* LuBO3 (lutetium borate) (Cmcm, no. 63): r2SCAN meta-GGA compression modulus 187 GPa
* TlCuCd2Sb2Se2S4 (I-4, no. 82): r2SCAN meta-GGA compression modulus 28 GPa
* CsKAl2O4 (Pbca, no. 61): r2SCAN+rVV10 compression modulus 77 GPa
* PrRhO3 (Pnma): r2SCAN+rVV10 compression modulus 204 GPa
* DyYbMg4Cd2 (P-4m2, no. 115): r2SCAN meta-GGA compression modulus 47 GPa
* CsGe8H (P21/m, no. 11): r2SCAN meta-GGA compression modulus 49 GPa
* Pd16Se7 (I-43m, no. 217): r2SCAN meta-GGA compression modulus 127 GPa
* Hg2GaTe3Br (P21, no. 4): r2SCAN+rVV10 compression modulus 24 GPa
* LuAlGeO5 (Pbam, no. 55): r2SCAN meta-GGA compression modulus 202 GPa
* GaTaO4 (gallium tantalate) (Pnc2, no. 30): r2SCAN meta-GGA compression modulus 215 GPa
* Nb2C (P-3m1): DFT (PBEsol) compression modulus 232 GPa
* Cu6HfTaTe7I (R3m, no. 160): r2SCAN+rVV10 compression modulus 34 GPa